First-principles data

r2SCAN run on CsBaTaWO6 in F-43m finished: max. atomic moment = 0.58 μB, magnetisation μ_0M = 0.00 T, absolute spin polarisation at the Fermi level = 0.00 %, energetic preference for ferromagnetism over the lowest-lying alternative ordering = -10 meV per magnetic atom
r2SCANh run on orthorhombic ordered Sn₀.₅Ge₀.₅S in Pmc2₁ finished: calculated min. direct gap = 2.02 eV, calculated band gap including spin-orbit coupling = 1.61 eV, crystallographic density D_x = 4.48 g/cc, formation energy with respect to competing phases = 47 meV per atom